the learned potential PET-MAD, at its own relaxed structure and not DFT's predicts that tetragonal Ir4CsGe4 (I4/m) has a volume in a learned potential, at its own relaxed structure of 19.22 Å³ per atom, a formation energy in a learned potential, at its own relaxed structures of -0.235 eV per atom and an energy above rivals in a learned potential, at its own relaxed structures of 110 meV per atom.
the learned potential PET-OMATPES, at its own relaxed structure and not DFT's gives Li2Co2P3O11 (P1) a volume in a learned potential, at its own relaxed structure of 11.73 Å³ per atom, a formation energy in a learned potential, at its own relaxed structures of -2.143 eV per atom and an energy above rivals in a learned potential, at its own relaxed structures of 26 meV per atom.